DFT results

At the GGA-PBE level, Al (Fm-3m) (remark: doubtful) shows a DOS within ~0.4 eV of EF of 0.376 states/eV per atom.
At the GGA-PBE level, a neutral W-on-Ti antisite (site 2 of 2) in TiWN2 (Cm) (24-atom cell) shows a DOS within ~0.4 eV of EF of 0.209 states/eV per atom.
At the WC level, hexagonal RuScP (No. 189) shows a DOS within ~0.4 eV of EF of 0.380 states/eV per atom.
According to LDA (VWN), a silver substitutional (Ag(Sc)) in face-centered cubic scandium (1 in every 27 substituted) (remark: doubtful: the k-mesh, or the interpolation on it, may be too coarse) has a DOS within ~0.4 eV of EF of 1.770 states/eV per atom.
According to GGA-PBE, a neutral copper vacancy (V(Cu)) in tetragonal Cu2YBaO5 (No. 123) (36 atoms/cell) has a DOS within ~0.4 eV of EF of 0.484 states/eV per atom.
At the PBE+D3(BJ) level, a neutral sulfur vacancy (V(S)) (site 2 of 4) in trigonal MoTaS4 (No. 164) (36 atoms/cell) (remark: doubtful) shows a DOS within ~0.4 eV of EF of 0.289 states/eV per atom.
According to GGA-PBE, nitrogen at the oxygen position (N(O)) (next to 1 Ta) in tetragonal barium iron tantalate (No. 123) (16.7% N substitution) (remark: doubtful: the average over energy may be far from the value at the Fermi level itself, and can even change the other way) has a DOS within ~0.4 eV of EF of 0.209 states/eV per atom and an electron spin polarization in an energy window around EF of -14.48 %.
At the GGA-PBE level, a neutral hafnium vacancy (V(Hf)) (site 2 of 3) in orthorhombic Hf5CN4 (No. 71) (30 atoms/cell) shows a DOS within ~0.4 eV of EF of 0.227 states/eV per atom.
At the r²SCAN level, trigonal Sn2S3Te (No. 156) shows a DOS within ~0.4 eV of EF of 0.196 states/eV per atom.
At the GGA-PBE level, a neutral Cu-on-Al antisite in PtCuAl4 (I422) (24-atom cell) shows a DOS within ~0.4 eV of EF of 0.387 states/eV per atom.
According to AM05, cubic Al4HfBa (No. 216) has a DOS within ~0.4 eV of EF of 0.605 states/eV per atom.
At the optB88-vdW level, tetragonal SnMg4Si (No. 123) shows a DOS within ~0.4 eV of EF of 0.086 states/eV per atom and a maximum phonon frequency at Γ (simulation cell) of 325.9 cm-1.
According to GGA-PBEsol, manganese at the nickel position (Mn(Ni)) in cubic Laves phase Ni2Ca (25% Mn substitution) has a DOS within ~0.4 eV of EF of 0.653 states/eV per atom, an electron spin polarization in an energy window around EF of -13.32 %, a net magnetic moment of the simulation cell (spin only) of 3.951 μB and a maximum spin magnetic moment on a single atom of 3.278 μB.
According to GGA-PBEsol, silver at the copper position (Ag(Cu)) in hexagonal Sn2Cu3Ni3 (No. 187) (16.7% Ag substitution) has a DOS within ~0.4 eV of EF of 0.536 states/eV per atom.
According to GGA-PBEsol, a neutral titanium vacancy (V(Ti)) in orthorhombic TiZrGe2 (No. 51) (32 atoms/cell) has a DOS within ~0.4 eV of EF of 0.566 states/eV per atom.
At the LDA level, antimony at the silicon position (Sb(Si)) (next to 4 Ni, 1 Pd, 1 Pt and 4 Si) in tetragonal NiPd2PtSi4 (No. 99) (doped with 25% antimony and biaxially strained by -2.4% in the (001) plane) shows a DOS within ~0.4 eV of EF of 0.389 states/eV per atom.